First-principles data

Calculations on the (11-20) surface plane of RbCrSe2 in R3m (film thickness 5.7 Å) with SCAN+rVV10 (remark: doubtful: the cell's symmetry or starting geometry may have kept it from a lower structure) yield a highest spin moment of any atom of 3.254 Bohr magnetons.
Calculations on the (100) surface plane of YFe4As2 in P4_2/mnm (film thickness 10.7 Å) with PBEsol+DMFT yield a maximum long-time d-shell magnetic moment in the paramagnetic phase of 2.005 Bohr magnetons and a highest instantaneous on-site magnetic moment of the d electrons of 2.446 Bohr magnetons.
Calculations on a neutral Nb vacancy (site 2 of 7) in Ta3Nb13 in Amm2 (32-atom supercell) with DFT (PBEsol) yield a DOS within ~0.4 eV of EF of 1.270 states/eV per atom.
With WC, we obtain for a Ga dopant on a Ge site in TiGeO4 in I4_1md (substituted fraction x = 1/8) a calculated maximum gap around the Fermi energy of 1.334 eV and a calculated E_LUMO − E_HOMO of 0.000 eV.